First-principles data

DFT (r2SCAN) gives an O atom (bonded to 1 In and 2 Ga; 2.96 Å from the defect) at interstitial H (charge +1; as a hydroxyl; nearest metals In at 2.4 Å, Ga at 2.4 Å, Ga at 2.5 Å, In at 2.6 Å and In at 3.8 Å) in a-InGaO (In:Ga = 1:1) (remark: such values missed their lab check; a learned potential made the glass) a quadrupole coupling C_Q of ¹⁷O of 5.77 MHz and a field-gradient asymmetry η of 0.18. DFT (r2SCAN) gives an O atom (bonded to 2 Ga and 1 Zn; 2.07 Å from the defect) at interstitial H (charge +1; as a hydroxyl; nearest metals Ga at 2.5 Å, Ga at 2.6 Å, Ga at 2.7 Å, Zn at 2.9 Å and Ga at 2.9 Å) in a-GaZnO (Ga:Zn = 2:1) (remark: such values missed their lab check; a learned potential made the glass; includes a lasting rearrangement of the glass) a quadrupole coupling C_Q of ¹⁷O of 4.77 MHz and a field-gradient asymmetry η of 0.34. HSE06 on r²SCAN geometries gives an O atom (bonded to 3 In; 3.50 Å from the defect) at interstitial H (charge -1; as a hydroxyl; nearest metals Zn at 2.5 Å, Zn at 2.7 Å, In at 2.8 Å, In at 2.8 Å and In at 3.0 Å) in a-InZnO (In:Zn = 1:1) (remark: such values missed their lab check; a learned potential made the glass; it may ionize in a larger cell; metals trap two of the electrons, and in HSE06 such forms are almost never as stable as charge +1) a quadrupole coupling C_Q of ¹⁷O of 5.53 MHz. DFT (r2SCAN) gives an O atom (bonded to 1 In and 2 Ga at 1.89 to 2.08 Å) in a-In–Ga–Zn–O with cation ratio In:Ga:Zn = 3:2:1 (defect-free, quenched sample 6) (remark: such values missed their lab check; a learned potential made the glass) a quadrupole coupling C_Q of ¹⁷O of 5.37 MHz and a field-gradient asymmetry η of 0.12. HSE06 on r²SCAN geometries gives an O atom (of a hydroxyl; neighbours Zn at 1.93 Å (which has 4 O), In at 2.06 Å (5 O); H at 0.972 Å; 0.97 Å from the defect) at interstitial H (charge -1; as a hydroxyl; nearest metals In at 2.5 Å, Zn at 2.7 Å, Zn at 2.7 Å, In at 3.6 Å and Ga at 3.6 Å) in underdense amorphous InGaZnO₄ of density 4.75 g/cm³ (remark: such values missed their lab check; a learned potential made the glass; metals trap two of the electrons, and in HSE06 such forms are almost never as stable as charge +1) a quadrupole coupling C_Q of ¹⁷O of -6.87 MHz and a field-gradient asymmetry η of 0.61. LAK on r²SCAN geometries predicts that an O atom (bonded to 2 Ga and 1 Zn; 3.89 Å from the defect) at interstitial H (charge -1; as a hydroxyl; nearest metals Zn at 2.4 Å, Ga at 2.6 Å, Zn at 2.6 Å, Ga at 2.6 Å and Zn at 3.0 Å) in a-GaZnO (Ga:Zn = 1:2) (remark: such values missed their lab check; a learned potential made the glass; metals trap two of the electrons, and in HSE06 such forms are almost never as stable as charge +1) has a quadrupole coupling C_Q of ¹⁷O of 4.58 MHz. HSE06 on r²SCAN geometries predicts that an O atom (bonded to 2 In and 2 Zn at 1.93 to 2.15 Å) in amorphous In-Ga-Zn oxide (In:Ga:Zn = 5:1:3) (defect-free, quenched sample 5) (remark: such values missed their lab check; a learned potential made the glass) has a quadrupole coupling C_Q of ¹⁷O of 3.09 MHz. DFT (r2SCAN) gives an O atom (bonded to 4 In; 3.46 Å from the defect) at an O vacancy holding one H (charge +1; as H on metal; the missing O was bonded to 3 In; nearest metals In at 2.1 Å, In at 2.2 Å, In at 2.3 Å, In at 3.1 Å and In at 3.2 Å) in a-In₂O₃ (remark: such values missed their lab check; a learned potential made the glass) a quadrupole coupling C_Q of ¹⁷O of -2.71 MHz and a field-gradient asymmetry η of 0.62. HSE06 on r²SCAN geometries gives an O atom (bonded to 3 In and 1 Zn at 2.01 to 2.24 Å) in a-InZnO (In:Zn = 5:1) (defect-free, quenched sample 4) (remark: such values missed their lab check; a learned potential made the glass) a quadrupole coupling C_Q of ¹⁷O of 2.71 MHz. DFT (r2SCAN) predicts that an O atom (bonded to 3 Ga; 3.35 Å from the defect) at an O vacancy (charge 0; the missing O was bonded to 3 Ga; nearest metals Ga at 1.4 Å, Ga at 1.5 Å, Ga at 2.8 Å, Ga at 3.2 Å and Ga at 3.3 Å) in amorphous Ga2O3 (remark: such values missed their lab check; a learned potential made the glass) has a quadrupole coupling C_Q of ¹⁷O of 4.27 MHz and a field-gradient asymmetry η of 0.57. LAK on r²SCAN geometries gives an O atom (bonded to 2 In and 1 Ga; 3.77 Å from the defect) at interstitial H (charge -1; as H on metal; nearest metals In at 1.8 Å, Ga at 2.5 Å, Ga at 2.8 Å, Ga at 2.9 Å and Ga at 3.0 Å) in a-InGaO (In:Ga = 2:1) (remark: such values missed their lab check; a learned potential made the glass; usually not the lowest form at this charge; includes a lasting rearrangement of the glass) a quadrupole coupling C_Q of ¹⁷O of 3.56 MHz. LAK on r²SCAN geometries predicts that an O atom (bonded to 1 Ga and 3 Zn; 2.78 Å from the defect) (the higher in coupling of 2 such) at an O vacancy holding one H (charge -1; as H on metal; the missing O was bonded to 2 Ga and 1 Zn; nearest metals Ga at 1.6 Å, Zn at 2.0 Å, Ga at 2.9 Å, Zn at 3.0 Å and Zn at 3.3 Å) in amorphous Ga-Zn oxide (Ga:Zn = 1:5) (remark: such values missed their lab check; a learned potential made the glass; metals trap two of the electrons, and in HSE06 such forms are almost never as stable as charge +1) has a quadrupole coupling C_Q of ¹⁷O of 2.70 MHz. DFT (r2SCAN) predicts that an O atom (bonded to 3 Ga at 1.82 to 2.06 Å) in a-InGaO (In:Ga = 1:2) (defect-free, quenched sample 6) (remark: such values missed their lab check; a learned potential made the glass; the sign means little, as η is near 1) has a quadrupole coupling C_Q of ¹⁷O of -4.94 MHz and a field-gradient asymmetry η of 0.96. HSE06 on r²SCAN geometries predicts that an O atom (neighbours Ga at 1.87 Å (which has 5 O), Ga at 1.92 Å (4 O), In at 2.33 Å (6 O), In at 2.45 Å (6 O); 1.84 Å from the defect) at an O vacancy (charge +2; the missing O was bonded to 3 In and 1 Ga; nearest metals In at 2.1 Å, Ga at 2.4 Å, In at 2.5 Å, In at 2.7 Å and Ga at 3.3 Å) in a-InGaO (In:Ga = 3:1) (remark: such values missed their lab check; a learned potential made the glass) has a quadrupole coupling C_Q of ¹⁷O of 5.16 MHz and a field-gradient asymmetry η of 0.26. HSE06 on r²SCAN geometries gives an O atom (bonded to 1 In and 3 Zn; 2.92 Å from the defect) at interstitial H (charge -1; as a hydroxyl; nearest metals Zn at 2.5 Å, Zn at 2.5 Å, In at 2.7 Å, In at 2.9 Å and Zn at 3.0 Å) in a-InZnO (In:Zn = 1:2) (remark: such values missed their lab check; a learned potential made the glass; it may ionize in a larger cell; metals trap two of the electrons, and in HSE06 such forms are almost never as stable as charge +1; includes a lasting rearrangement of the glass) a quadrupole coupling C_Q of ¹⁷O of 3.26 MHz. DFT (r2SCAN) predicts that an O atom (bonded to 1 In and 2 Ga; 3.67 Å from the defect) at interstitial H (charge -1; as a hydroxyl; nearest metals Ga at 2.5 Å, Ga at 2.5 Å, Ga at 2.6 Å, Ga at 2.6 Å and Ga at 3.0 Å) in a-InGaO (In:Ga = 1:5) (remark: such values missed their lab check; a learned potential made the glass; metals trap two of the electrons, and in HSE06 such forms are almost never as stable as charge +1) has a quadrupole coupling C_Q of ¹⁷O of 4.78 MHz and a field-gradient asymmetry η of 0.75. DFT (r2SCAN) gives an O atom (bonded to 2 Ga and 1 Zn; 3.06 Å from the defect) at an O vacancy (charge +2; the missing O was bonded to 1 In, 1 Ga and 1 Zn; nearest metals Zn at 2.2 Å, In at 2.4 Å, Ga at 2.7 Å, Ga at 3.2 Å and Ga at 3.8 Å) in amorphous In-Ga-Zn oxide (In:Ga:Zn = 1:4:1) (remark: such values missed their lab check; a learned potential made the glass) a quadrupole coupling C_Q of ¹⁷O of 6.21 MHz and a field-gradient asymmetry η of 0.46. DFT (r2SCAN) gives an O atom (bonded to 1 In and 2 Zn; to 1 In and 3 Zn without the defect; 1.53 Å from the defect) at interstitial H (charge -1; as a hydroxyl; nearest metals Zn at 2.3 Å, Zn at 2.5 Å, Zn at 2.7 Å, In at 2.7 Å and In at 2.7 Å) in a-InZnO (In:Zn = 1:3) (remark: such values missed their lab check; a learned potential made the glass; it may ionize in a larger cell; metals trap two of the electrons, and in HSE06 such forms are almost never as stable as charge +1) a quadrupole coupling C_Q of ¹⁷O of 2.53 MHz and a field-gradient asymmetry η of 0.41. LAK on r²SCAN geometries gives an O atom (bonded to 2 In and 1 Ga; to 2 In and 2 Ga without the defect; 3.92 Å from the defect) at interstitial H (charge -1; as a hydroxyl; nearest metals Ga at 2.4 Å, Ga at 2.5 Å, In at 2.6 Å, Ga at 2.7 Å and In at 2.9 Å) in a-In–Ga–Zn–O with cation ratio In:Ga:Zn = 2:3:1 (remark: such values missed their lab check; a learned potential made the glass; it may ionize in a larger cell; metals trap two of the electrons, and in HSE06 such forms are almost never as stable as charge +1) a quadrupole coupling C_Q of ¹⁷O of 3.37 MHz. LAK on r²SCAN geometries predicts that an O atom (bonded to 2 Ga and 1 Zn; to 2 Ga and 2 Zn without the defect; 3.20 Å from the defect) at an O vacancy with one H 3.9 Å away (charge -1; as H on metal; the missing O was bonded to 1 Ga and 3 Zn; the metals nearest to the vacant site are Ga at 1.6 Å, Zn at 1.6 Å, Ga at 2.0 Å, Ga at 3.2 Å and Ga at 3.3 Å) in a-In–Ga–Zn–O with cation ratio In:Ga:Zn = 1:3:2 (remark: such values missed their lab check; a learned potential made the glass; it may ionize in a larger cell; metals trap two of the electrons, and in HSE06 such forms are almost never as stable as charge +1) has a quadrupole coupling C_Q of ¹⁷O of -3.54 MHz. DFT (r2SCAN) gives an O atom (bonded to 2 Ga and 1 Zn; to 3 Ga and 1 Zn without the defect; 3.21 Å from the defect) at interstitial H (charge -1; as H on metal; nearest metals Zn at 1.7 Å, Ga at 1.7 Å, Ga at 2.6 Å, Ga at 2.6 Å and Ga at 3.3 Å) in a-GaZnO (Ga:Zn = 5:1) (remark: such values missed their lab check; a learned potential made the glass; usually not the lowest form at this charge) a quadrupole coupling C_Q of ¹⁷O of -2.79 MHz and a field-gradient asymmetry η of 0.73. HSE06 on r²SCAN geometries predicts that an O atom (bonded to 4 In; 2.94 Å from the defect) at an O vacancy holding one H (charge +1; as H on metal; the missing O was bonded to 4 In; nearest metals In at 1.9 Å, In at 2.4 Å, In at 2.4 Å, In at 2.8 Å and Zn at 3.5 Å) in a-InZnO (In:Zn = 2:1) (remark: such values missed their lab check; a learned potential made the glass) has a quadrupole coupling C_Q of ¹⁷O of 2.62 MHz. DFT (r2SCAN) predicts that an O atom (bonded to 2 Ga and 2 Zn; 2.83 Å from the defect) at an O vacancy with one H 2.1 Å away (charge -1; as H on metal; the missing O was bonded to 2 Ga and 1 Zn; the metals nearest to the vacant site are Ga at 1.6 Å, Zn at 1.9 Å, Ga at 1.9 Å, Ga at 2.7 Å and Zn at 3.4 Å) in a-In–Ga–Zn–O with cation ratio In:Ga:Zn = 2:1:1 (remark: such values missed their lab check; a learned potential made the glass; it may ionize in a larger cell; metals trap two of the electrons, and in HSE06 such forms are almost never as stable as charge +1) has a quadrupole coupling C_Q of ¹⁷O of 2.82 MHz and a field-gradient asymmetry η of 0.39. HSE06 on r²SCAN geometries gives an O atom (bonded to 1 In and 3 Zn; to 2 In and 2 Zn without the defect; 1.55 Å from the defect) at an O vacancy with one H 3.3 Å away (charge -1; as H on metal; the missing O was bonded to 2 In and 2 Zn; the metals nearest to the vacant site are In at 1.6 Å, Zn at 1.8 Å, Zn at 2.0 Å, Zn at 2.3 Å and Zn at 3.6 Å) in amorphous In-Ga-Zn oxide (In:Ga:Zn = 5:1:6) (remark: such values missed their lab check; a learned potential made the glass; it may ionize in a larger cell; metals trap two of the electrons, and in HSE06 such forms are almost never as stable as charge +1) a quadrupole coupling C_Q of ¹⁷O of -2.24 MHz.